Task: estimate the hybrid DFT (HSE06) result for a P atom occupying a Ga lattice site in luzonite-type Ga3AlAs4 (ordered alloy, chemical potentials referenced to the elemental phases) (remark: not checked against measurements).
Answer: formation energy (EF = Eg/2) 2.76 eV, q minimizing the formation energy E_f(q) at EF = Eg/2 above the VBM 1 e, E_f(q = +2, EF = E_VBM) 1.18 eV, E_f(q = +1, EF = E_VBM) 1.93 eV, E_f(q = 0, EF = E_VBM) 3.00 eV and E_f(q = -1, EF = E_VBM) 4.57 eV

Q: What does rev-vdW-DF2 with HSE06 band edges give for a Gd atom occupying a Sb lattice site in orthorhombic Sb2Se3 in No. 62 (4c Wyckoff site, 6 Se neighbors at an average of 2.95 Å, chemical potentials referenced to the elemental phases (Δμi = 0)) (remark: the guest's 4f shell is frozen; not checked against measurements)?
A: The formation energy (EF = Eg/2) is -3.91 eV and the q minimizing the formation energy E_f(q) at EF = Eg/2 above the VBM is 0.00 e.

Q: What does rev-vdW-DF2 with HSE06 band edges give for Sc on Mg's site in MgAl2O4 spinel in Fd-3m (with the pure elements as reservoirs) (remark: not checked against measurements)?
A: The formation energy (EF = Eg/2) is -1.18 eV and the q minimizing the formation energy E_f(q) at EF = Eg/2 above the VBM is 1 e.

Task: estimate the r2SCAN with HSE06 band edges result for a Nb atom occupying a Mg lattice site in MgZn3Se4 in No. 215 (ordered alloy, chemical potentials referenced to the elemental phases) (remark: not checked against measurements).
Answer: formation energy (EF = Eg/2) 2.51 eV and q minimizing the formation energy E_f(q) at EF = Eg/2 above the VBM 1 e